Calculated properties

the Pd2AgSn(110) surface [Fm-3m] (film thickness 4.5 Å) was studied in rev-vdW-DF2, where its theoretical energy gap equals 0.00 eV.